{"compound": "fcc Cu(100) under a thin melt-quenched Al2O3 layer", "system": "layer of 49 atoms per nm², mean of 2 samples, 102 Å² surface cell", "method": "r2SCAN meta-GGA", "remark": "a learned potential made the layer", "mean interatomic distance of bonded Cu–Al pairs linking added atoms and substrate [Å]": 2.77, "mean interatomic distance of bonded Cu–O pairs linking added atoms and substrate [Å]": 2.13}